First-principles data

α-quartz GeO2 (P3121), B on Ge's site, charge 0, spin 1/2, about C1 symmetry, nucleus: O with 2 Ge at 1.74 to 1.75 Å, 2.89 Å from the atom with the most spin / HSE / isotropic ¹⁷O hyperfine coupling a -5.89 MHz / axial ¹⁷O hyperfine coupling b (A∥ = a + 2b) -2.09 MHz / quadrupole coupling eQVzz/h of ¹⁷O -7.56 MHz / field-gradient asymmetry η 0.59 / net spin on the atom (in its Voronoi cell) 0.010 electrons / net s spin on the atom (in its PAW sphere) 0.001 electrons
α-quartz silicon(IV) oxide, substitutional phosphorus impurity at the silicon site complexed with a substitutional nitrogen impurity at the oxygen site (P_Si–N_O), charge +1, spin 1/2, about C1 symmetry, nucleus: O with 1 P at 1.53 Å and 1 Si at 1.67 Å, 2.52 Å from the atom with the most spin / PBEsol on HSE06 geometries / isotropic ¹⁷O hyperfine coupling a -13.2 MHz / axial ¹⁷O hyperfine coupling b (A∥ = a + 2b) -10.0 MHz / quadrupole coupling eQVzz/h of ¹⁷O -6.68 MHz / net spin on the atom (in its Voronoi cell) 0.056 electrons
α-aluminium oxide (R-3c), hydrogen interstitial complexed with an oxygen vacancy defect (H_i–Vac_O), charge 0, spin 1/2, about C1 symmetry, nucleus: O with 4 Al at 1.85 to 1.96 Å, 1.87 Å from the atom with the most spin / DD-PBE0 on HSE06 geometries (remark: this charge is never the stable one) / isotropic ¹⁷O hyperfine coupling a -42.0 MHz / axial ¹⁷O hyperfine coupling b (A∥ = a + 2b) -3.77 MHz / quadrupole coupling eQVzz/h of ¹⁷O 2.34 MHz / net spin on the atom (in its Voronoi cell) 0.029 electrons
bixbyite In2O3 (Ia-3), Y on In's site, charge +1, spin 1/2, on the In site with 6 O at a mean 2.19 Å, about C2 symmetry, nucleus: O with 4 In at 2.11 to 2.25 Å, 2.9 Å from the atom with the most spin, mean of 2 alike / HSE / isotropic ¹⁷O hyperfine coupling a -0.01 MHz / axial ¹⁷O hyperfine coupling b (A∥ = a + 2b) -4.94 MHz / quadrupole coupling eQVzz/h of ¹⁷O -1.92 MHz / field-gradient asymmetry η 0.32 / net spin on the atom (in its Voronoi cell) 0.026 electrons / net p spin on the atom (in its PAW sphere) 0.025 electrons
sinoite (disilicon dinitride oxide), substitutional aluminum impurity at the silicon site (Al_Si), charge 0, spin 1/2, about C1 symmetry, nucleus: O with 2 Si at 1.61 to 1.64 Å, 2.72 Å from the atom with the most spin / HSE / isotropic ¹⁷O hyperfine coupling a -3.73 MHz / axial ¹⁷O hyperfine coupling b (A∥ = a + 2b) -5.18 MHz / quadrupole coupling eQVzz/h of ¹⁷O -5.38 MHz / field-gradient asymmetry η 0.20 / net spin on the atom (in its Voronoi cell) 0.027 electrons / net s spin on the atom (in its PAW sphere) 0.001 electrons
baddeleyite-type hafnium dioxide, oxygen vacancy defect complexed with a substitutional aluminum impurity at the hafnium site (Vac_O–Al_Hf), charge +2, spin 1/2, on the O site with 3 Hf at a mean 2.08 Å, about C1 symmetry, nucleus: O with 1 Al at 1.85 Å and 2 Hf at 2.08 to 2.18 Å, 2.39 Å from the atom with the most spin / HSE / isotropic ¹⁷O hyperfine coupling a -32.5 MHz / axial ¹⁷O hyperfine coupling b (A∥ = a + 2b) -19.4 MHz / quadrupole coupling eQVzz/h of ¹⁷O -2.49 MHz / field-gradient asymmetry η 0.89 / net spin on the atom (in its Voronoi cell) 0.113 electrons / net s spin on the atom (in its PAW sphere) 0.005 electrons
InGaZnO4 (P2/m), Li on Zn's site, Ga and Zn ordered in rows, charge +1, spin 1, about C1 symmetry, nucleus: O with 1 Li at 1.95 Å and 3 In at 2.14 to 2.16 Å, 2.83 Å from the atom with the most spin / PBEsol on HSE06 geometries / isotropic ¹⁷O hyperfine coupling a -3.62 MHz / axial ¹⁷O hyperfine coupling b (A∥ = a + 2b) 4.94 MHz / quadrupole coupling eQVzz/h of ¹⁷O 1.22 MHz / net spin on the atom (in its Voronoi cell) 0.124 electrons
4H-carborundum, oxygen interstitial complexed with a substitutional aluminum impurity at the silicon site (O_i–Al_Si), 4H polytype, charge 0, spin 1/2, on the quasi-cubic site of Si, about Cs symmetry, nucleus: O with 1 C at 1.37 Å, 1 Si at 1.67 Å and 1 Al at 1.86 Å, part of the defect, 1.37 Å from the atom with the most spin / HSE / isotropic ¹⁷O hyperfine coupling a -17.7 MHz / axial ¹⁷O hyperfine coupling b (A∥ = a + 2b) -14.8 MHz / quadrupole coupling eQVzz/h of ¹⁷O 8.15 MHz / field-gradient asymmetry η 0.79 / net spin on the atom (in its Voronoi cell) 0.081 electrons / net s spin on the atom (in its PAW sphere) 0.002 electrons
monoclinic ZrO2 (P21/c), Cl on O's site, charge +2, spin 1/2, on the O site with 3 Zr at a mean 2.09 Å, about C1 symmetry, nucleus: O with 3 Zr at 2.05 to 2.18 Å, 2.62 Å from the atom with the most spin / PBEsol on HSE06 geometries (remark: this charge is never the stable one) / isotropic ¹⁷O hyperfine coupling a -8.44 MHz / axial ¹⁷O hyperfine coupling b (A∥ = a + 2b) -14.2 MHz / quadrupole coupling eQVzz/h of ¹⁷O -1.25 MHz / net spin on the atom (in its Voronoi cell) 0.091 electrons
MgO (Fm-3m), vacancy of O, charge +1, spin 1/2, about Oh symmetry, nucleus: O with 6 Mg at 2.09 to 2.11 Å, 4.65 Å from the atom with the most spin, mean of 12 alike / DD-PBE0 on HSE06 geometries / isotropic ¹⁷O hyperfine coupling a -0.97 MHz / axial ¹⁷O hyperfine coupling b (A∥ = a + 2b) -0.12 MHz / quadrupole coupling eQVzz/h of ¹⁷O -0.06 MHz / net spin on the atom (in its Voronoi cell) 0.001 electrons
rutile titanium(IV) oxide (P42/mnm), titanium vacancy defect (Vac_Ti), charge -3, spin 1/2, about C1 symmetry, nucleus: O with 3 Ti at 1.93 to 2.01 Å, 2.66 Å from the atom with the most spin / r2SCAN on HSE06 geometries (remark: this charge is never the stable one; in a test radical the isotropic part was over 25% off the all-electron value) / isotropic ¹⁷O hyperfine coupling a -6.03 MHz / axial ¹⁷O hyperfine coupling b (A∥ = a + 2b) -4.63 MHz
wurtzite zinc monoxide (P63mc), zinc vacancy defect complexed with a substitutional indium impurity at the zinc site (Vac_Zn–In_Zn), charge 0, spin 1/2, about C1 symmetry, nucleus: O with 4 Zn at 1.96 to 1.98 Å, 3.0 Å from the atom with the most spin / HSE / isotropic ¹⁷O hyperfine coupling a -4.35 MHz / axial ¹⁷O hyperfine coupling b (A∥ = a + 2b) -5.83 MHz / quadrupole coupling eQVzz/h of ¹⁷O -0.47 MHz / field-gradient asymmetry η 0.47 / net spin on the atom (in its Voronoi cell) 0.031 electrons / net s spin on the atom (in its PAW sphere) 0.001 electrons
tetragonal rutile tin(IV) oxide, substitutional iron impurity at the tin site (Fe_Sn), charge -1, spin 5/2, about D2h symmetry, nucleus: O with 3 Sn at 2.05 to 2.07 Å, 4.67 Å from the atom with the most spin, mean of 2 alike / HSE / isotropic ¹⁷O hyperfine coupling a -1.32 MHz / axial ¹⁷O hyperfine coupling b (A∥ = a + 2b) -0.25 MHz / quadrupole coupling eQVzz/h of ¹⁷O 6.49 MHz / field-gradient asymmetry η 0.17 / net spin on the atom (in its Voronoi cell) 0.006 electrons / net s spin on the atom (in its PAW sphere) 0.001 electrons
hafnium zirconate (Pc), substitutional lanthanum impurity at the hafnium site (La_Hf), polar orthorhombic phase, Hf and Zr in alternate (001) planes, charge +1, spin 1, about C1 symmetry, nucleus: O with 1 Hf at 2.01 Å, 1 Zr at 2.15 Å, 1 O at 2.31 Å and 1 La at 2.49 Å, 2.31 Å from the atom with the most spin / PBEsol on HSE06 geometries (remark: a lower, rearranged state exists; the defect's images may have set the spin's place) / isotropic ¹⁷O hyperfine coupling a -13.4 MHz / axial ¹⁷O hyperfine coupling b (A∥ = a + 2b) -25.3 MHz / quadrupole coupling eQVzz/h of ¹⁷O -4.89 MHz / net spin on the atom (in its Voronoi cell) 0.330 electrons
monoclinic gallia, substitutional arsenic impurity at the oxygen site (As_O), charge +2, spin 1/2, on the O site with 3 Ga at a mean 1.91 Å, about C1 symmetry, nucleus: O with 3 Ga at 1.86 to 1.96 Å, 2.66 Å from the atom with the most spin / r2SCAN on HSE06 geometries (remark: this charge is never the stable one; in a test radical the isotropic part was over 25% off the all-electron value) / isotropic ¹⁷O hyperfine coupling a -44.8 MHz / axial ¹⁷O hyperfine coupling b (A∥ = a + 2b) -12.7 MHz
hexagonal La2O3 (P-3m1), N on O's site, charge 0, spin 1/2, on the O site with 6 La at a mean 2.73 Å, about D3d symmetry, nucleus: O with 4 La at 2.37 to 2.43 Å, 3.14 Å from the atom with the most spin, mean of 6 alike / HSE / isotropic ¹⁷O hyperfine coupling a -0.76 MHz / axial ¹⁷O hyperfine coupling b (A∥ = a + 2b) -1.21 MHz / quadrupole coupling eQVzz/h of ¹⁷O -0.31 MHz / field-gradient asymmetry η 0.42 / net spin on the atom (in its Voronoi cell) 0.006 electrons / net p spin on the atom (in its PAW sphere) 0.004 electrons